compound & symmetry & system & theory & remark & surface energy [J/m²] & experimental value \\
\hline
CoCuAl & F-43m & (110) surface, thickness t = 9.8 Å & SevenNet-l3i5 (machine-learned potential) & doubtful: the cells may differ in a second way, such as a distortion that only some of them made, so their differences needn't come from the stated change & 0.77 & - \\
InGaAs2 & P3m1 & (11-20) surface, 4.2 Å film & GGA-PBE & - & 0.33 & - \\
BaHg & Pm-3m & (110) surface, thickness t = 11.6 Å & r²SCAN & doubtful: it includes the strain energy of another functional's geometry & 0.46 & - \\
TiN & - & (001) surface, thickness t = 4.2 Å & LDA & doubtful: it includes the strain energy of another functional's geometry & 1.89 & - \\
Pd6GeSi2 & P-62m & (10-10) surface, thickness t = 11.3 Å & r²SCAN & - & 1.50 & - \\
ZnO & P42/mnm & (100) surface, 8.3 Å film & LDA & - & 0.82 & - \\
Ta2Si & I4/mcm & (101) surface, thickness t = 5.8 Å & GGA-PBE & doubtful: it includes the strain energy of another functional's geometry & 2.63 & - \\
ordered W0.5Mo0.5N & P3m1 & (11-20) surface, thickness t = 7.3 Å & GGA-PBE & doubtful: it includes the strain energy of another functional's geometry & 1.32 & - \\
corundum-type Ti2O3 & R-3c & (0001) surface, thickness t = 7.0 Å & LDA & doubtful: it includes the strain energy of another functional's geometry & 2.09 & - \\
PtPb4 & P4/nbm & (100) surface, thickness t = 10.0 Å & PET-OMat-S (machine-learned potential) & - & 0.52 & - \\
In2Ga3PAs4 & I-4m2 & (100) surface, thickness t = 8.2 Å & GGA-PBEsol & - & 0.64 & - \\
Sc2GaN3 & P-3m1 & (10-10) surface, 5.5 Å film & PET-OMAD-S (machine-learned potential) & - & 2.12 & - \\
TaN & P63/mmc & (10-10) surface, 10.2 Å film & MACE-MPA-0 (machine-learned potential) & - & 1.89 & - \\
Co2Pd & I4/mmm & (110) surface, 3.7 Å film & PET-OMat-S (machine-learned potential) & - & 1.94 & - \\
D022 TaAl3 & - & (100) surface, thickness t = 7.7 Å & rev-vdW-DF2 & doubtful: it includes the strain energy of another functional's geometry & 2.18 & - \\
NaBi & P4/mmm & (110) surface, thickness t = 7.2 Å & PBE+D3 & - & 0.55 & - \\
wurtzite HgTe & - & (10-10) surface, thickness t = 4.0 Å & GGA-PBE & - & 0.09 & - \\
hexagonal Laves phase ZrAl2 & - & (10-10) surface, thickness t = 9.2 Å & EAM (force field) & - & 1.16 & - \\
ordered RuGe0.5Si0.5 & P21 & (100) surface, thickness t = 9.5 Å & GGA-PBEsol & - & 2.07 & - \\
Ru & - & (11-20) surface, thickness t = 4.1 Å & PET-MAD-S 1.6 (machine-learned potential) & - & 3.33 & - \\
hexagonal InGaO3 & - & (10-10) surface, thickness t = 8.6 Å & MACE-MPA-0+D3(BJ) (machine-learned potential) & - & 1.14 & - \\
MnZn & Pm-3m & (110) surface, thickness t = 12.7 Å & LDA & not the ground state & 2.60 & - \\
PtAu & R-3m & (10-10) surface, thickness t = 6.6 Å & LDA (VWN) & doubtful: it includes the strain energy of another functional's geometry & 1.78 & - \\
MgCd3S2Se2 & Cm & (010) surface, thickness t = 10.5 Å & GGA-PBEsol & - & 0.42 & - \\
gamma-LiAlO2 & - & (001) surface, thickness t = 6.3 Å & revPBE+D3(BJ) & doubtful: it includes the strain energy of another functional's geometry & 2.19 & - \\
wurtzite InAs & P63mc & (10-10) surface, thickness t = 3.7 Å & GGA-PBEsol & - & 0.43 & InAs (F-43m): surface energy 0.43 J/m² (single crystal, (110) face, indentation) \\
MnCoPdNi & Pmm2 & (110) surface, 8.6 Å film & AM05 & - & 2.13 & - \\
Zr4CN & Cmmm & (010) surface, thickness t = 7.7 Å & GGA-PBE & doubtful: it includes the strain energy of another functional's geometry & 1.88 & - \\
Co3NiCu2 & C2/m & (100) surface, thickness t = 8.3 Å & GGA-PBE & - & 1.78 & - \\
body-centered cubic Ta & - & (001) surface, thickness t = 4.9 Å & rVV10 & doubtful: it includes the strain energy of another functional's geometry & 2.80 & Ta (Im-3m): mean surface energy 2.5 J/m² (solid-vapor, at the melting point) \\
PtNiGe2 & P21/m & (010) surface, 5.4 Å film & GGA-PBEsol & - & 1.54 & - \\
PtNiGe & I-4m2 & (100) surface, thickness t = 5.8 Å & GGA-PBEsol & doubtful: it includes the strain energy of another functional's geometry & 1.61 & - \\